Calculated properties

With r2SCAN+rVV10, we obtain for the etch step (*Si)2(*SiF)CF → the surface without it + CF2(g) (CF2 leaving, with its neighbour's F; C in place of the reacting Si atom) on F-terminated Si(100)-(2×1) (one F per dimer atom) (1.18 nm² cell) (remark: the saddle covers only part of the step) a change in outward dipole moment per cell from the initial surface to the transition state of 0.10 e Å, a TS Hirshfeld charge (reacting C atom) of 0.02 e and a TS Hirshfeld charge (reacting F atom) of -0.14 e.